WC predicts that orthorhombic PdSr₂O₃ in Immm (+1% [001] uniaxial strain) has a strain energy per atom of 1.061 meV atom⁻¹ and a uniaxial tensile stress (negative in compression) of 2.381 GPa.
PET-OMat-S (machine-learned potential) predicts that HfZrNbN3 in P-3m1 (+1.5% biaxial strain in the (0001) plane) has a strain energy per atom of 5.989 meV atom⁻¹ and a mean in-plane normal stress in the tension-positive convention of 5.594 GPa.
PBEsol predicts that hexagonal ordered Mg₀.₅Zn₀.₅ in P6₃/mmc ((0001) in-plane biaxial strain of +1%) (remark: doubtful) has a strain energy per atom of 1.211 meV atom⁻¹.
r2SCAN predicts that orthorhombic Pb₂SnSiGe₄ in Amm2 ((010) in-plane biaxial strain of -1.5%) has a strain energy per atom of 4.579 meV atom⁻¹ and a mean in-plane normal stress in the tension-positive convention of -1.705 GPa.